Computed values

harmonic transition-state theory on rev-vdW-DF2 run on the reaction Mo(HI)(NH)* → Mo(NH)* + HI* on Mo/N-terminated β-Mo2N(001) (remark: this method missed its lab check on barriers; the program warned about an electronic state) finished: log10 k_b (s⁻¹ per site, unit coverages) at 300 °C = 10.3